First-principles data

low-cristobalite SiO2(101) with 4.9 single silanol groups per square nanometre, reaction O-SiCl3* + H2O → O-SiCl2(OH)* + HCl (co-reactant's ligand exchange; following O-H* + SiCl4 → O-SiCl3* + HCl; the grafted Si is bonded to one O of the surface), 1.63 nm² cell; transition-state theory on r2SCAN+rVV10 (remark: this method missed its lab check on barriers; a higher saddle may lie on the way); log10(k/s⁻¹) from the adsorbed state at 300 °C 6.0; log10(k/s⁻¹) from the adsorbed state at 400 °C 6.7
fluorinated α-Al2O3(0001), with 15.3 F per nm², ligand transfer F* + SiHCl(CH3)2 → Cl* + SiHF(CH3)2, which hands Cl to a top Al atom (originally bonded to 3 O and 3 F), 1.37 nm² cell; transition-state theory on HSE06-D3(BJ)//r2SCAN+rVV10 (remark: r2SCAN+rVV10 missed its lab check on barriers; a surface atom is also pulled from its site); log10(k/s⁻¹) from the adsorbed state at 150 °C -21.3; log10(k/s⁻¹) from the adsorbed state at 250 °C -14.8; log10(k/s⁻¹) from the adsorbed state at 350 °C -10.3
otherwise H-covered Si(110), reaction GeH3* + H* → GeH2* + H2(g) (elimination from an adsorbed fragment; the group's H leaves with the other site's H) at two bonded surface atoms (Si-GeH3 and Si-H), 1.25 nm² cell; transition-state theory on HSE06-D3(BJ)//r2SCAN+rVV10 (remark: not checked against measurements; may be too high, as the path was followed without spin); decadic logarithm of the kinetic constant for passing over the barrier, k in s⁻¹, at 400 °C -4.4; decadic logarithm of the kinetic constant for passing over the barrier, k in s⁻¹, at 600 °C -0.4; decadic logarithm of the kinetic constant for passing over the barrier, k in s⁻¹, at 800 °C 2.2; decadic logarithm of the kinetic constant for passing over the barrier, k in s⁻¹, at 1000 °C 3.9
Cl-covered Si(001)-2×1, strained by −1.5% in its plane, reaction Sn (second layer) + Si (top layer) → Sn (top layer) + Si (second layer) (direct exchange between the top two layers; the two bonded atoms swap places directly, with no adatom or vacancy to help), 2.29 nm² cell; transition-state theory on RPBE//r2SCAN+rVV10 (remark: not checked against measurements); decadic logarithm of the kinetic constant for passing over the barrier, k in s⁻¹, at 400 °C -2.9; decadic logarithm of the kinetic constant for passing over the barrier, k in s⁻¹, at 600 °C 1.1; decadic logarithm of the kinetic constant for passing over the barrier, k in s⁻¹, at 800 °C 3.6; decadic logarithm of the kinetic constant for passing over the barrier, k in s⁻¹, at 1000 °C 5.3